Computed values

rev-vdW-DF2 gives the CH3CH2I/Rh(111) adsorption system a minimum adsorbate–surface I–Rh distance of 2.65 Å, an intra-adsorbate C–H bond length of 1.10 Å, a carbon–carbon bond length in the adsorbate of 1.50 Å and an intra-adsorbate C–I bond length of 2.28 Å. rev-vdW-DF2 predicts that SiFI3 adsorbed at the Si-terminated (011) face of MnP-structured RhSi, with axes b < a < c (remark: some starts fell apart, so it may be short-lived) has a minimum adsorbate–surface I–Rh distance of 2.91 Å, a minimum adsorbate–surface I–Si distance of 3.13 Å, an intra-adsorbate F–Si bond length of 1.60 Å and a longest intra-adsorbate Si-I bond length of 2.51 Å.